Simulation summary

* bare a-HfO2 surface, surface Hf atom (bonded to 5 O, and to O of the adsorbate; 1.7 Å below the adsorbate-free surface's top heavy atom) beside intact adsorbed MeOH, adsorption density 0.84 nm⁻²: r²SCAN ΔSCF on r²SCAN+rVV10 geometries (remark: its lab check passed, but had no case like this; one small patch, and a learned potential made the glass; its calibration, in a metal, may not carry over; at best metastable, as a reacted form is lower; less sure for a transition metal in a compound) Hf 4f7/2 binding energy (referenced to the vacuum level of the adsorbate-free surface, calibrated to one measured line) 22.32 eV